Computed values

Q: What does HSE06-D3(BJ)//r2SCAN+rVV10 give for the etch step (*N)3SiF + Cl(g) → (*N)2SiClF + *N• (Cl• breaking the Si-N back bond, from the Si side) on F/NH-terminated a-Si3N4 (4.3 F/nm², 4.3 NH/nm²) (pre-reaction Si–F 1.58 Å, Si–N 1.73/1.77/1.80 Å at the reacting Si, 1.80 Å bond cleaved, 1.16 nm² in-plane cell) (remark: its edge-sharing tetrahedra may be unusually reactive; one patch of a glass that a learned potential made; one site of one small amorphous model; the surface is metastable, as it has a lower form)?
A: The computed gap between the highest occupied and lowest unoccupied levels of the thin slab with adsorbed products, including surface states is 2.00 eV.

Task: estimate the HSE06-D3(BJ)//r2SCAN+rVV10 result for the etch step (*CH2)2(*O)SiF + HF(g) + H2O(g) → (*CH2)2SiF2 + *OH + H2O(g) (HF breaking the Si-O back bond, with H2O as the proton's relay; CH2 in place of two of the site's O neighbours) on α-cristobalite SiO2(101) with 4.9 single silanols per nm² (1.63 nm² cell) (remark: the saddle covers only a later part of the step).
Answer: computed Eg of the thin slab at the TS, surface states included 6.13 eV

Q: What does HSE06-D3(BJ)//r2SCAN+rVV10 give for the reaction O-TiCl3* + H2O → O-TiCl2(OH)* + HCl (co-reactant's ligand exchange; following O-H* + TiCl4 → O-TiCl3* + HCl; the grafted Ti is bonded to two O of the surface) on hydroxylated monoclinic HfO2(-111) surface bearing 2.3 terminal OH and 2.3 bridging OH per nm² (1.31 nm² surface cell) (remark: the saddle covers only part of the step)?
A: The computed thin-slab Eg at the TS including surface states is 3.51 eV.

Q: What does r2SCAN+rVV10 give for the etch step COF2(g) → COF (on 1 As) + F (on 1 Ga) (COF2 breaking its C-F bond) on (110) face of GaAs with no preadsorbed species (1.35 nm² supercell) (remark: its k-points omit Γ, so the gap may be too wide; the saddle covers only a later part of the step)?
A: The computed Eg of the thin slab at the TS, surface states included is 1.68 eV.

Task: estimate the HSE06-D3(BJ)//r2SCAN+rVV10 result for the etch step (*Ge)GeCl3 + H2O(g) → *GeH + GeCl3(OH)(g) (H2O breaking the last Ge-Ge back bond) on Ge(111), with one H on each top Ge atom (1.25 nm² cell) (remark: its k-points omit Γ, so the gap may be too wide).
Answer: computed thin-slab bandgap (before the etch step, surface states included) 1.82 eV, position of the slab's highest filled level prior to reaction, with the vacuum level set to zero -5.52 eV, energy of the lowest unoccupied state of the initial slab, referenced to vacuum -3.70 eV, computed Eg of the thin slab at the TS, surface states included 0.98 eV, computed band gap Eg of the thin slab after reaction (surface states included, any gas-phase product removed) 1.82 eV and highest occupied eigenvalue of the reacted slab, referenced to the vacuum level, with no gas-phase products present -4.87 eV

Task: estimate the HSE06-D3(BJ)//r2SCAN+rVV10 result for the etch step (*Si)GeI3 + H2O(g) → *SiH + GeI3(OH)(g) (H2O breaking the last Ge-Si back bond) on H-covered Si(111) with one adatom bound to each topmost Si (1.15 nm² supercell) (remark: its k-points omit Γ, so the gap may be too wide).
Answer: computed thin-slab bandgap (before the etch step, surface states included) 1.84 eV, position of the slab's highest filled level prior to reaction, with the vacuum level set to zero -5.81 eV, energy of the lowest unoccupied state of the initial slab, referenced to vacuum -3.97 eV, computed band gap Eg of the thin slab after reaction (surface states included, any gas-phase product removed) 1.85 eV, highest occupied eigenvalue of the reacted slab, referenced to the vacuum level, with no gas-phase products present -5.27 eV and lowest unoccupied orbital energy ε_LUMO of the slab relative to E_vac (post-step, any volatile product removed) -3.42 eV

Task: estimate the HSE06-D3(BJ)//r2SCAN+rVV10 result for the reaction O-H* + O-Ta(OH)4* → (O)2Ta(OH)3* + H2O (condensation; following O-H* + TaCl5 → O-TaCl4* + HCl and then O-TaCl4* + H2O → O-TaCl3(OH)* + HCl and then O-TaCl3(OH)* + H2O → O-TaCl2(OH)2* + HCl and then O-TaCl2(OH)2* + H2O → O-TaCl(OH)3* + HCl and then O-TaCl(OH)3* + H2O → O-Ta(OH)4* + HCl; the grafted Ta is bonded to one O and two OH of the surface) on α-Al2O3(0001) hydroxylated to 15.3 bridging OH/nm² (1.37 nm² surface cell).
Answer: computed electronic gap of the thin slab model with its surface states prior to the reaction step 5.92 eV, ε_HOMO of the starting slab relative to the vacuum level -6.89 eV, E_LUMO of the slab vs. vacuum (before the step) -0.97 eV, computed thin-slab Eg at the TS including surface states 5.96 eV, computed band gap of the thin slab after the reaction step (surface states included, any gas-phase product removed) 5.73 eV and position of the slab's highest filled level on the vacuum scale following the reaction and release of any volatile product -6.67 eV

Q: What does r2SCAN+rVV10 give for the etch step (*Si)2GeCl2 + HCl(g) → (*Si)GeCl3 + *SiH (HCl breaking the Ge-Si back bond; once the site has reacted with 1 HCl) on Cl-terminated Si0.5Ge0.5(100)-(2×1) with one Cl per dimer atom (cleavage of the 2.43 Å bond of the Ge initially coordinated by Cl at 2.17 and 2.19 Å and Si at 2.41 and 2.43 Å, cell area 1.22 nm²) (remark: includes the strain of a crowded layer; its k-points omit Γ, so the gap may be too wide; one random arrangement of the alloy)?
A: The computed thin-slab bandgap (before the etch step, surface states included) is 1.47 eV, the computed Eg of the thin slab at the TS, surface states included is 0.68 eV and the computed gap between the highest occupied and lowest unoccupied levels of the thin slab with adsorbed products, including surface states is 1.59 eV.

Task: estimate the HSE06-D3(BJ)//r2SCAN+rVV10 result for the etch step *Ga + *OH + HCl(g) → *Ga-Cl + H2O(g) (HCl turning OH into H2O; once the site has reacted with 1 HCl) on β-Ga2O3(010) (clean surface) (1.37 nm² supercell) (remark: the surface is metastable, as it has a lower form).
Answer: computed thin-slab bandgap (before the etch step, surface states included) 3.04 eV, position of the slab's highest filled level prior to reaction, with the vacuum level set to zero -7.39 eV, energy of the lowest unoccupied state of the initial slab, referenced to vacuum -4.35 eV, computed Eg of the thin slab at the TS, surface states included 3.06 eV, computed band gap Eg of the thin slab after reaction (surface states included, any gas-phase product removed) 3.02 eV and highest occupied eigenvalue of the reacted slab, referenced to the vacuum level, with no gas-phase products present -7.54 eV

Q: What does HSE06-D3(BJ)//r2SCAN+rVV10 give for the reaction O-H* + ZrCl4 → O-ZrCl3* + HCl (first ligand exchange) on hydroxylated bixbyite In2O3(111), with 3.4 bridging OH per nm² (1.78 nm² cell)?
A: The computed electronic gap of the thin slab model with its surface states prior to the reaction step is 2.70 eV, the ε_HOMO of the starting slab relative to the vacuum level is -6.47 eV, the E_LUMO of the slab vs. vacuum (before the step) is -3.77 eV, the computed band gap of the thin slab after the reaction step (surface states included, any gas-phase product removed) is 2.66 eV, the position of the slab's highest filled level on the vacuum scale following the reaction and release of any volatile product is -7.25 eV and the lowest unoccupied orbital energy of the slab on the vacuum scale after the step, once any gaseous product has left is -4.60 eV.